DFT results

* adsorbate-free Mo(110) paired with hydroxylated monoclinic-phase ZrO2(-111) bearing 4.5 bridging OH per square nanometre, initial uptake of MoOCl4 with no inhibitor, precursor pressure at the surface 10 Pa: transition-state theory on optB88-vdW//r2SCAN+rVV10 (no better than guessing on published processes) (remark: r2SCAN+rVV10 missed its lab check on sticking probabilities; first steps on ideal surfaces, not a film's selectivity; this approach missed its lab check on selectivity; uptake on Mo(110) may be too high) log10 of the uptake rate on Mo(110) over that on ZrO2 (250 °C) 0.0, log10 of the uptake rate on Mo(110) over that on ZrO2 (400 °C) 0.0, log10 of the uptake rate on Mo(110) over that on ZrO2 (550 °C) 0.0